First-principles data

With HSE06, we obtain for a defect pair of a vacancy and F at an interstitial site in diamond cubic silicon (in its lowest form at each charge) (remark: it may have changed its form) a hydrostatic strain-induced shift in formation energy for charge state q = +1 at ΔV/V = +1.5%, with E_F at the valence band maximum of -28 meV, a change in defect formation energy at -2% biaxial strain in the (001) plane, most favorable orientation, charge state +1, Fermi level at the VBM of -335 meV, a change in defect formation energy at -1% strain under uniaxial stress along [110] for charge state +1, most favorable orientation, Fermi level at the VBM of -73 meV and a change in defect formation energy at +1% strain under uniaxial stress along [110] for charge state +1, most favorable orientation, Fermi level at the VBM of -22 meV.